Simulation summary

## gas-phase reaction NbCl5 + NH3 → NbCl4(NH2) + HCl
transition-state theory on r²SCAN-D4//PBE0-D3(BJ) results
remark: not checked against measurements; the barrier from the reactants' complex may be much higher
log10 of the rate per molecule in s⁻¹ under 100 Pa of the co-reactant (200 °C): -0.4
log10 of the rate per molecule in s⁻¹ under 100 Pa of the co-reactant (300 °C): 0.2
log10 of the rate per molecule in s⁻¹ under 100 Pa of the co-reactant (400 °C): 0.6